Calculated properties

1. gaseous CHBrI2, name: bromodiiodomethane: G0W0@ωB97X-D3(BJ)//ωB97X-D3(BJ) (remark: not checked against measurements) binding energy of occupied level 9 (counted from the highest, with levels of like energy grouped) 21.8 eV, binding energy of occupied level 10 (counted from the highest, with levels of like energy grouped) 23.3 eV, binding energy of occupied level 11 (counted from the highest, with levels of like energy grouped) 26.2 eV
2. gaseous CF3CHO, name: trifluoroacetaldehyde: G0W0@ωB97X-D3(BJ)//ωB97X-D3(BJ) (remark: not checked against measurements) binding energy of occupied level 9 (counted from the highest, with levels of like energy grouped) 21.0 eV, binding energy of occupied level 10 (counted from the highest, with levels of like energy grouped) 22.6 eV, binding energy of occupied level 11 (counted from the highest, with levels of like energy grouped) 25.3 eV, binding energy of occupied level 12 (counted from the highest, with levels of like energy grouped) 34.1 eV, binding energy of occupied level 13 (counted from the highest, with levels of like energy grouped) 39.0 eV